Formula & Space group & Case & Theory & Remark & Result & experiment \\
\hline
AuInAg2 & P4mm & - & r2SCAN-L & - & mean atomic volume 19.4 Å3/atom & - \\
Cu2HgGeS3Te & Cm & - & r2SCAN+D3(BJ) & - & mean atomic volume 21.5 Å3/atom & - \\
SnTaNbO6 & Cm & - & HSE06 hybrid DFT & without LO-TO splitting & highest phonon wavenumber at q = 0 (without LO–TO splitting) 894 1/cm & - \\
tetragonal titanium silver antimonide (TiAg$_2$Sb) & P4/mmm, No. 123 & - & HSE06 hybrid DFT & - & Debye characteristic temperature from elastic data 273.9 K & - \\
WMoSe2S2 & P1 & - & HSE06+D3(BJ) & - & harmonic average of the effective mass of holes over crystal directions 0.659 m_e; Voigt–Reuss–Hill shear modulus 54.06 GPa; Hill-averaged Young's modulus 130.0 GPa; frequency of the highest optical mode at Γ in the computed cell 457.0 1/cm; energy of mixing ΔE$_{mix}$ (reference states: WMoSe$_4$ and WMoS$_4$, both in space group Cm) -0.829 meV per atom; Poisson's ratio (Voigt–Reuss–Hill average) 0.202 & - \\
rhombohedral BaPdLiGa intermetallic & R3m, No. 160 & - & PET-OMat-S (machine-learned potential) & - & formation enthalpy -0.51 eV per atom & - \\
rhombohedral C1 N1 Si1 Zr1 & R3m, No. 160 & in the AlZrCN lattice & DFT (PBEsol) & - & calculated VBM–CBM gap 0.00 eV & - \\
tetragonal Fe1 O1 Pd1 Te1 & P4/nmm, No. 129 & - & MACE-MPA-0 (machine-learned potential) & doubtful: this method may have relaxed the cell to another structure than the given one & B$_0$ 91 GPa & - \\
magnesite (MgCO$_3$) & R$\bar{3}$c, No. 167 & -3% uniaxial deformation along [1$\bar{1}$00] & r2SCAN meta-GGA & - & unit cell dimension a 4.540 Å; length of lattice vector c 15.03 Å; mass density 3.074 g/cm³; average nearest-neighbor distance 1.442 Å; shortest Mg nearest-neighbour distance 2.063 Å; distance from Mg to its farthest first-shell neighbor 2.104 Å & unstrained MgCO3 (magnesite, R-3c): a = 4.633, c = 15.016 Å (synthetic), density 3.05 g/cm³ (approximate specific gravity of mineral) \\
tetragonal cesium calcium phosphide (CsCaP) & P4/nmm, No. 129 & (001) in-plane biaxial strain of +1% & r2SCAN meta-GGA & - & min. optical phonon freq. at Γ (imag. as negative) 48.30 1/cm; one-third of the trace of the high-frequency dielectric tensor 5.260; n$_∞$ (orientational average) 2.293; signed birefringence (n$_ε$ − n$_ω$) -0.059 & - \\
monoclinic Pd2 Rb4 S1 Se3 & Cm, No. 8 & - & DFT (PBEsol) & - & mean atomic volume 27.9 Å3/atom & - \\
monoclinic Br1 Cl1 Fr1 K1 & P2/m, No. 10 & - & r2SCAN meta-GGA & - & m$_e$* 0.39 m_e & - \\